According to r2SCAN meta-GGA, Zn3SeTe2 [C2/m] has an atomic volume of 22.1 Å³ per atom.

At the DFT (PBEsol) level, Al2PAs [P-4m2] shows a computed bandgap energy of 1.15 eV.

According to HSE06@PBE, MgPb4Se3Te2 [Cm] (+0.75% shear strain between [100] and [010]) has a computed direct gap E_g,dir of 1.312 eV.

According to HSE06@PBE, Sr2HfPbO6 [P4/mmm] has a computed direct gap E_g,dir of 2.790 eV.

At the HSE06@PBE level, α-Ge3N4 (-2.4% (0001) biaxial strain) shows a computed bandgap energy of 3.89 eV.

At the RPBE level, RbF [P63/mmc] shows an energy per atom referenced to the Pm-3m structure of -106.1 meV per atom.

At the r2SCAN meta-GGA level, CsCu2Cl3 [Cmcm] (+1.6% biaxial strain in the (001) plane, other dimensions held) shows an average nearest-neighbor distance of 2.521 Å, a smallest first-neighbour distance of cesium of 3.554 Å and a maximum first-shell Cs–neighbour separation r_max of 3.648 Å.

According to DFT (PBE), PtPb4 [P4/nbm] (-1.5% biaxial strain in the (100) plane) has a density of states within about 0.2 eV of the Fermi energy of 0.513 states/eV per atom, an energy relative to the unstrained structure of 2.655 meV per atom and an avg. in-plane stress (+ = tension) of -0.957 GPa.

According to PET-MAD-S 1.6 (machine-learned potential), WMoGeSi3 [Cm] has a ΔH_f of -0.27 eV/atom.

According to DFT (PBE), NbMo [R-3m] has a lowest zone-center optical phonon frequency (negative if imaginary) of 169.6 cm⁻¹.

According to DFT (PBE), SiGe7 [Pmm2] (-1% (100) biaxial strain) has a lattice parameter along the a axis of 4.072 Å, a unit cell dimension b of 8.039 Å, a c-axis length of 5.648 Å, a ρ_calc of 4.818 g/cm^3, an average nearest-neighbor distance of 2.450 Å and a smallest first-neighbour distance of germanium of 2.421 Å.

According to MACE-MPA-0+D3(BJ) (machine-learned potential), HfSnS2Se2 [P3m1] (4 GPa) (remark: without LO-TO splitting) has a highest Γ-point phonon frequency of 339 cm⁻¹.